Simulation summary

1. amorphous InGaZnO<sub>4</sub>, In atom (bonded to 5 O; to 6 O without the defect; 2.52 Å from the defect) at an O vacancy holding two H (charge +2; as one H on metal and a hydroxyl; the missing O was bonded to 2 In, 1 Ga and 1 Zn; nearest metals Ga at 2.0 Å, In at 2.2 Å, Zn at 2.5 Å, In at 2.5 Å and Zn at 3.2 Å): r²SCAN (remark: not checked against measurements; a learned potential made the glass; without the cell's charged background, about 0.2 eV higher per unit of positive charge; with the core hole its sign may differ) initial-state In 1s core-level shift (CLS) from the mean In binding energy in the defect-free film 0.35 eV, initial-state ΔBE(In 1s) vs. the same atom without the defect 0.38 eV